Calculated properties

a Zn vacancy with added 2 H near the interface of amorphous HfO2 on amorphous InGaZn4O7, 2.2 Å into the amorphous InGaZn4O7 from interface 1 by DFT-r2SCAN (remark: one site in one model; the glass itself may hold the carrier; the passivant doesn't stay bonded at the defect; the defect moves or rebonds away from this site; includes a wider rearrangement of the stack; the same calculation in HSE06 missed its lab check) -> defect level (+3/0) above EV of a-InGaZn4O7 0.49 eV